Simulation summary

With PET-OMat-S (machine-learned potential), we obtain for a CaBi₂(001) slab in Cmcm, No. 63 (film thickness 9.0 Å) a surface energy of 0.43 J/m².

Calculations on a Cd₅SSe₄(11-20) slab in R3m, No. 160 (film thickness 8.7 Å) with RPBE (remark: doubtful: it includes the strain energy of another functional's geometry) yield a surface energy of 0.22 J/m².

Calculations on a L12 MnPt₃(111) slab in Pm-3m, No. 221 (film thickness 11.3 Å) with r²SCAN (remark: doubtful: it includes the strain energy of another functional's geometry) yield a surface energy of 1.79 J/m².

With EAM (force field), we obtain for an AgCuAl₂(110) slab in P4mm, No. 99 (film thickness 7.9 Å) a surface energy of 1.13 J/m².

Calculations on a Te₅Se(100) slab in P2, No. 3 (film thickness 5.8 Å) with PBE+D3 yield a surface energy of 0.47 J/m².

With SevenNet-0 (machine-learned potential), we obtain for a CsCl-type MnPd(110) slab (film thickness 8.7 Å) (remark: not the ground state) a surface energy of 1.10 J/m².

With r²SCAN, we obtain for an α-cristobalite GeO₂(001) slab in P4₁2₁2, No. 92 (film thickness 14.4 Å) a surface energy of 1.68 J/m².

Calculations on a CaBe2Ge2-type LaNi₂As₂(100) slab (film thickness 8.4 Å) with PBE (remark: doubtful: it includes the strain energy of another functional's geometry) yield a surface energy of 0.90 J/m².

With LDA, we obtain for an α-CdSO₄(100) slab in Pmn2₁, No. 31 (film thickness 9.8 Å) (remark: doubtful: it includes the strain energy of another functional's geometry) a surface energy of 0.56 J/m².

Calculations on the (001) surface of GaTa4Se8 in F-43m (15.5 Å film) with PBEsol yield a surface energy of 0.41 J/m².

Calculations on a CoIr₂(0001) slab in P-3m1, No. 164 (film thickness 6.4 Å) with PW91 (remark: doubtful: it includes the strain energy of another functional's geometry) yield a surface energy of 2.01 J/m².

Calculations on a rock-salt SnTe(001) slab in Fm-3m, No. 225 (film thickness 18.9 Å) with PET-MAD-S 1.6 (machine-learned potential) yield a surface energy of 0.17 J/m².

Calculations on a CoNiSi₄(11-20) slab in R-3m, No. 166 (film thickness 5.6 Å) with SevenNet-0 (machine-learned potential) yield a surface energy of 0.99 J/m².

Calculations on an YSc(11-20) slab in P-6m2, No. 187 (film thickness 6.9 Å) with PBEsol yield a surface energy of 1.15 J/m².

With PBE, we obtain for the (11-20) surface of Mg2Cd2Se3Te in P3m1 (11.0 Å film) a surface energy of 0.26 J/m².

With PET-OMAD-S (machine-learned potential), we obtain for the (010) surface of Lu2AlGaB8 in Amm2 (9.2 Å film) a surface energy of 2.47 J/m².

With PBEsol, we obtain for the (100) surface of La3Sc in Imm2 (3.6 Å film) a surface energy of 1.04 J/m².

Calculations on an In₂AlAs₃(100) slab in I-4m2, No. 119 (film thickness 8.5 Å) with MACE-MPA-0 (machine-learned potential) yield a surface energy of 0.48 J/m².

With PBEsol, we obtain for the (001) surface of ramsdellite MnO2 in Pnma (4.6 Å film) (remark: not the ground state) a surface energy of 0.70 J/m².

With WC, we obtain for a Mg₂SnSiN₄(100) slab in I-4, No. 82 (film thickness 4.7 Å) (remark: doubtful: it includes the strain energy of another functional's geometry) a surface energy of 1.63 J/m².

With PBE, we obtain for the (111) surface of L12 TiCo3 in Pm-3m (6.1 Å film) (remark: doubtful: it includes the strain energy of another functional's geometry) a surface energy of 2.70 J/m².

Calculations on the (010) surface of NaLiGa8 in C2/m (6.3 Å film) with PET-OMat-S (machine-learned potential) yield a surface energy of 0.50 J/m².

With PBE, we obtain for an Al₅InN₆(010) slab in C2/m, No. 12 (film thickness 13.3 Å) (remark: doubtful: it includes the strain energy of another functional's geometry) a surface energy of 3.18 J/m².

With PBE, we obtain for the (001) surface of MgMnGe in P4/nmm (6.4 Å film) (remark: doubtful: it includes the strain energy of another functional's geometry) a surface energy of 0.93 J/m².

With PBEsol, we obtain for a Ca₄CTeI₂(010) slab in C2/m, No. 12 (film thickness 4.2 Å) (remark: doubtful: it includes the strain energy of another functional's geometry) a surface energy of 0.51 J/m².

With MACE-MPA-0 (machine-learned potential), we obtain for an Ag₂PdO₂(010) slab in Immm, No. 71 (film thickness 9.1 Å) a surface energy of 0.68 J/m².

With PET-MAD-S 1.6+D3(BJ) (machine-learned potential), we obtain for the (11-20) surface of In5P2As3 in R3m (4.3 Å film) a surface energy of 0.64 J/m².

Calculations on a B2 TiRu(110) slab in Pm-3m, No. 221 (film thickness 6.5 Å) with PBE yield a surface energy of 2.54 J/m².

Calculations on an InAlP₂(11-20) slab in P3m1, No. 156 (film thickness 4.0 Å) with PBEsol yield a surface energy of 0.64 J/m².

Calculations on a PtSn₄(001) slab in Ccce, No. 68 (film thickness 9.6 Å) with r²SCAN yield a surface energy of 0.64 J/m².

Calculations on a Nb₂W(001) slab in Fmmm, No. 69 (film thickness 13.7 Å) with PET-MAD-S 1.6 (machine-learned potential) yield a surface energy of 2.14 J/m².

Calculations on a SnSiO₄(110) slab in I4₁/amd, No. 141 (film thickness 11.6 Å) with r²SCAN (remark: doubtful: it includes the strain energy of another functional's geometry) yield a surface energy of 1.36 J/m².